First-principles data

With r2SCAN meta-GGA, we obtain for the 197Au Mössbauer spectrum of LaAu2Zn4 in Cmmm a ΔEQ(Au) of -1.53 mm/s, a Vzz at the Au nucleus of -14.4 ×10²¹ V/m² and a ηQ(Au) of 0.14.
With r2SCAN meta-GGA, we obtain for recoil-free γ-ray resonance absorption by gold-197 in CaMg3Au4 in P4/mmm, no. 123 a ΔEQ(Au) of 0.52 mm/s, a Vzz at the Au nucleus of 4.87 ×10²¹ V/m² and a ηQ(Au) of 0.21.
With r2SCAN meta-GGA, we obtain for the 193Ir Mössbauer spectrum of LaMgIr2Ge2 in P-3m1 a ΔEQ(Ir) of 3.28 mm/s, a Vzz at the Ir nucleus of 21.3 ×10²¹ V/m² and a ηQ(Ir) of 0.00.
Calculations on the 193Ir Mössbauer spectrum of RuIr2 in Immm with r2SCAN meta-GGA yield a ΔEQ(Ir) of 0.11 mm/s, a Vzz at the Ir nucleus of 0.73 ×10²¹ V/m² and a ηQ(Ir) of 0.28.
Calculations on recoil-free γ-ray resonance absorption by gold-197 in C13H8AuN3S2 in C2, no. 5 with r2SCAN+rVV10 yield a ΔEQ(Au) of 2.59 mm/s, a Vzz at the Au nucleus of 22.9 ×10²¹ V/m² and a ηQ(Au) of 0.65.
Calculations on recoil-free γ-ray resonance absorption by gold-197 in Ca4AuAl in P21/m, no. 11 with r2SCAN meta-GGA yield a ΔEQ(Au) of 1.13 mm/s, a Vzz at the Au nucleus of 10.6 ×10²¹ V/m² and a ηQ(Au) of 0.06.
Calculations on recoil-free γ-ray resonance absorption by iridium-193 in ordered Ba3.5Ca0.5IrO6 in R32, no. 155 with r2SCAN meta-GGA yield a ΔEQ(Ir) of -4.45 mm/s, a Vzz at the Ir nucleus of -28.3 ×10²¹ V/m² and a ηQ(Ir) of 0.35.
Calculations on recoil-free γ-ray resonance absorption by iridium-193 in TiIrAl in P63/mmc, no. 194 with r2SCAN meta-GGA yield a ΔEQ(Ir) of 3.78 mm/s, a Vzz at the Ir nucleus of 24.5 ×10²¹ V/m² and a ηQ(Ir) of 0.00.
With r2SCAN+rVV10, we obtain for recoil-free γ-ray resonance absorption by iridium-193 in Y8IrGe3Te4 in R-3m, no. 166 a ΔEQ(Ir) of -0.37 mm/s, a Vzz at the Ir nucleus of -2.39 ×10²¹ V/m² and a ηQ(Ir) of 0.00.
With r2SCAN meta-GGA, we obtain for the 197Au Mössbauer spectrum of Au2Al2Sn in P63/mmc a ΔEQ(Au) of -0.14 mm/s, a Vzz at the Au nucleus of -1.30 ×10²¹ V/m² and a ηQ(Au) of 0.00.
With r2SCAN meta-GGA, we obtain for recoil-free γ-ray resonance absorption by gold-197 in Ca5Au2Ga in I4/mcm, no. 140 a ΔEQ(Au) of -1.65 mm/s, a Vzz at the Au nucleus of -15.5 ×10²¹ V/m² and a ηQ(Au) of 0.06.
Calculations on recoil-free γ-ray resonance absorption by gold-197 in Cu4AuZn5 in P4/mmm, no. 123 with r2SCAN meta-GGA yield a ΔEQ(Au) of 0.08 mm/s.
Calculations on recoil-free γ-ray resonance absorption by gold-197 in Hf4Pd15Au in P4/mmm, no. 123 with r2SCAN meta-GGA yield a ΔEQ(Au) of 0.34 mm/s, a Vzz at the Au nucleus of 3.18 ×10²¹ V/m² and a ηQ(Au) of 0.00.
With r2SCAN meta-GGA, we obtain for recoil-free γ-ray resonance absorption by gold-197 in MnPd4Au4 in I4/mmm, no. 139 a ΔEQ(Au) of 0.67 mm/s, a Vzz at the Au nucleus of 6.30 ×10²¹ V/m² and a ηQ(Au) of 0.10.
With r2SCAN meta-GGA, we obtain for the 193Ir Mössbauer spectrum of SrZrNbIr2 in I-4m2 a ΔEQ(Ir) of -3.90 mm/s, a Vzz at the Ir nucleus of -24.8 ×10²¹ V/m² and a ηQ(Ir) of 0.34.
With r2SCAN meta-GGA, we obtain for recoil-free γ-ray resonance absorption by iridium-193 in TiVIr2 in P4/mmm, no. 123 a ΔEQ(Ir) of 2.56 mm/s and a Vzz at the Ir nucleus of 16.6 ×10²¹ V/m².
With r2SCAN meta-GGA, we obtain for recoil-free γ-ray resonance absorption by iridium-193 in ScIr2B2 in I4/mmm, no. 139 a ΔEQ(Ir) of 3.99 mm/s, a Vzz at the Ir nucleus of 25.9 ×10²¹ V/m² and a ηQ(Ir) of 0.00.
With r2SCAN meta-GGA, we obtain for recoil-free γ-ray resonance absorption by gold-197 in Y5Pt2Au2 in Cmce, no. 64 a ΔEQ(Au) of -1.76 mm/s, a Vzz at the Au nucleus of -16.5 ×10²¹ V/m² and a ηQ(Au) of 0.22.
With r2SCAN meta-GGA, we obtain for recoil-free γ-ray resonance absorption by iridium-193 in NiIr2Zn8 in Immm, no. 71 a ΔEQ(Ir) of 3.10 mm/s, a Vzz at the Ir nucleus of 17.4 ×10²¹ V/m² and a ηQ(Ir) of 1.
Calculations on recoil-free γ-ray resonance absorption by iridium-193 in Zr2Ir2Ga in Immm, no. 71 with r2SCAN meta-GGA yield a ΔEQ(Ir) of 4.21 mm/s, a Vzz at the Ir nucleus of 25.0 ×10²¹ V/m² and a ηQ(Ir) of 0.76.
With r2SCAN meta-GGA, we obtain for the 197Au Mössbauer spectrum of CuAuAl in Ama2 a ΔEQ(Au) of -2.07 mm/s, a Vzz at the Au nucleus of -19.5 ×10²¹ V/m² and a ηQ(Au) of 0.02.
Calculations on recoil-free γ-ray resonance absorption by gold-197 in Nb4AuGaC2 in P-6m2, no. 187 with r2SCAN meta-GGA yield a ΔEQ(Au) of -3.60 mm/s, a Vzz at the Au nucleus of -33.9 ×10²¹ V/m² and a ηQ(Au) of 0.00.
With r2SCAN+rVV10, we obtain for recoil-free γ-ray resonance absorption by gold-197 in RbAuSe in Pmma, no. 51 a ΔEQ(Au) of -4.76 mm/s, a Vzz at the Au nucleus of -43.6 ×10²¹ V/m² and a ηQ(Au) of 0.42.
With r2SCAN meta-GGA, we obtain for recoil-free γ-ray resonance absorption by gold-197 in PtCu9Au2 in P4/mmm, no. 123 a ΔEQ(Au) of -0.05 mm/s.